Simulation summary

Within r²SCAN+rVV10, a neutral Ga vacancy in AuSb2GaTe5 (P3m1) (36-atom cell, from the pure elements) (remark: doubtful: it includes the strain energy of another functional's geometry) is found to have a defect formation energy of 1.0 eV. A neutral boron-on-nickel antisite in tetragonal B₂CNi₂Y (I4/mmm) (relative to the pure elements, supercell of 30 atoms) was studied in GGA-PBE, where its defect formation energy equals 1.7 eV. Within GGA-PBEsol, neutral oxygen at an interstitial site in trigonal Mg₃P₂ (P3̄m1) (Mg-rich environment, 30 atoms per supercell) is found to have a defect formation energy of -2.5 eV. A neutral vacancy on the hafnium sublattice (14-fold site) in trigonal Hf₆NiSb₂ (P31m) (relative to the pure elements, supercell of 27 atoms) was studied in r2SCAN meta-GGA (remark: doubtful: it includes the strain energy of another functional's geometry), where its defect formation energy equals 3.1 eV. A neutral vacancy on the oxygen sublattice (next to 3 Ge) in orthorhombic GeO₄Sn (Pmn2₁) (relative to the pure elements, supercell of 24 atoms) was studied in GGA-PBE (remark: doubtful: it includes the strain energy of another functional's geometry), where its defect formation energy equals 4.2 eV. A neutral aluminum-on-scandium antisite (site 1 of 2) in monoclinic Al₂N₅Sc₃ (C2/m) (relative to the pure elements, supercell of 30 atoms) was studied in GGA-PBE (remark: doubtful: it includes the strain energy of another functional's geometry), where its defect formation energy equals 1.5 eV. A neutral S vacancy in PtS2 (P-3m1) (27-atom cell, S-rich) was studied in PET-MAD-S 1.6+D3(BJ) (machine-learned potential) (remark: doubtful: it relaxed to a cell whose proportions differ from the given one's by over 8%), where its defect formation energy equals 2.6 eV. Within r2SCAN meta-GGA, a neutral vacancy on the tin sublattice in zinc blende GeSn (Ge-rich environment, 32 atoms per supercell) (remark: doubtful: it includes the strain energy of another functional's geometry) is found to have a defect formation energy of 3.6 eV. A neutral manganese-on-gallium antisite (site 1 of 2) in defect chalcopyrite Ga₂MnS₄ (relative to the pure elements, supercell of 35 atoms) was studied in GGA-PBE, where its defect formation energy equals 1.1 eV. A neutral vacancy on the potassium sublattice in tetragonal As₂KMg₂Na (P4mm) (relative to the pure elements, supercell of 24 atoms) was studied in r²SCAN+D4 (remark: doubtful: it includes the strain energy of another functional's geometry), where its defect formation energy equals 2.2 eV. Within PET-OMAD-S (machine-learned potential), a neutral Pt-on-W antisite (site 2 of 2) in W2IrPt (Pmm2) (32-atom cell, from the pure elements) is found to have a defect formation energy of 0.2 eV. Within MACE-MPA-0 (machine-learned potential), a neutral Sn-on-P antisite in SnGePAs (Cm) (36-atom cell, from the pure elements) is found to have a defect formation energy of 0.3 eV. Within GGA-PBEsol, a neutral silicon-on-manganese antisite in tetragonal CaMnSi (P4/nmm) (relative to the pure elements, supercell of 24 atoms) (remark: doubtful: it includes the strain energy of another functional's geometry) is found to have a defect formation energy of 0.1 eV. A neutral vacancy on the oxygen sublattice (3-fold site) in tetragonal O₈TiZr₃ (I4̄2m) (relative to the pure elements, supercell of 24 atoms) was studied in GGA-PBE (remark: doubtful: it includes the strain energy of another functional's geometry), where its defect formation energy equals 5.5 eV. A neutral Al-on-Ga antisite (site 2 of 2) in Ga3AlP4 (Pmm2) (32-atom cell, from the pure elements) was studied in revPBE (remark: doubtful: it includes the strain energy of another functional's geometry), where its defect formation energy equals -0.4 eV. Within PET-OMAD-S (machine-learned potential), a neutral vacancy on the aluminum sublattice in cubic AlN₄Ti₃ (P4̄3m) (relative to the pure elements, supercell of 32 atoms) is found to have a defect formation energy of 2.6 eV. A neutral vacancy on the tungsten sublattice in orthorhombic O₄TiW (Pnc2) (relative to the pure elements, supercell of 24 atoms) was studied in r2SCAN meta-GGA (remark: doubtful: it includes the strain energy of another functional's geometry), where its defect formation energy equals -0.5 eV. A neutral vacancy on the nitrogen sublattice in rhombohedral GdInN₂ (R3̄m) (relative to the pure elements, supercell of 28 atoms) was studied in GGA-PBE, where its defect formation energy equals 2.3 eV. A neutral vacancy on the tellurium sublattice in orthorhombic ClLaTe (Pnma) (relative to the pure elements, supercell of 24 atoms) was studied in SevenNet-l3i5 (machine-learned potential), where its defect formation energy equals 2.4 eV. A neutral sulfur-on-antimony antisite (next to 2 S and 4 Te) in triclinic S₃Sb₄Te₃ (P1) (relative to the pure elements, supercell of 40 atoms) was studied in MACE-MPA-0+D3(BJ) (machine-learned potential), where its defect formation energy equals 0.9 eV. A neutral indium-on-aluminum antisite (site 1 of 3) in triclinic Al₃In₂Sb₅ (P1) (relative to the pure elements, supercell of 30 atoms) was studied in MACE-MPA-0 (machine-learned potential), where its defect formation energy equals 0.1 eV. A neutral vacancy on the magnesium sublattice (next to 3 Se and 1 Te) in trigonal Mg₆S₂Se₃Te (P3m1) (relative to the pure elements, supercell of 48 atoms) was studied in PET-OMat-S (machine-learned potential), where its defect formation energy equals 4.0 eV. Within PBE+D3(BJ), a neutral Sn vacancy in TiSnSe4 (P-3m1) (24-atom cell, from the pure elements) is found to have a defect formation energy of 4.0 eV. Within GGA-PBE, a neutral vacancy on the oxygen sublattice (site 3 of 3) in orthorhombic Ir₃O₈W (Immm) (relative to the pure elements, supercell of 24 atoms) is found to have a defect formation energy of 3.9 eV. A neutral vacancy on the indium sublattice in orthorhombic InN₄Sc₃ (Pmmm) (relative to the pure elements, supercell of 32 atoms) was studied in MACE-MPA-0+D3(BJ) (machine-learned potential), where its defect formation energy equals 3.6 eV. Within r2SCAN meta-GGA, a neutral aluminum-on-phosphorus antisite (site 2 of 2) in monoclinic Al₂As₃In₃P₂ (Cm) (relative to the pure elements, supercell of 30 atoms) (remark: doubtful) is found to have a defect formation energy of 3.4 eV. Within r2SCAN meta-GGA, a neutral vacancy on the arsenic sublattice in tetragonal Al₅As₂P₃ (I4̄m2) (relative to the pure elements, supercell of 50 atoms) is found to have a defect formation energy of 4.3 eV. Within PET-OMat-S (machine-learned potential), a neutral vacancy on the copper sublattice in hexagonal Cu₃Sn (P6₃/mmc) (Cu-rich environment, 24 atoms per supercell) is found to have a defect formation energy of 0.3 eV. Within GGA-PBE, a neutral strontium-on-hafnium antisite in cubic BaHfO₆SrTi (F4̄3m) (relative to the pure elements, supercell of 40 atoms) is found to have a defect formation energy of 8.5 eV. A neutral Al vacancy (site 2 of 4) in Ta2NbAl9 (C2/m) (24-atom cell, from the pure elements) was studied in PET-OMAD-S (machine-learned potential), where its defect formation energy equals 2.2 eV. Within rSCAN, a neutral vacancy on the arsenic sublattice in tetragonal Al₂AsP (P4̄m2) (relative to the pure elements, supercell of 32 atoms) (remark: doubtful: it includes the strain energy of another functional's geometry) is found to have a defect formation energy of 4.5 eV. Within r²SCAN+rVV10, a neutral vacancy on the chlorine sublattice (site 1 of 2) in orthorhombic BrCl₃Na₄ (Immm) (32-atom supercell at -0.75% equibiaxial strain parallel to (100), pure elements as reservoirs) (remark: doubtful: it includes the strain energy of another functional's geometry) is found to have a defect formation energy of 5.1 eV.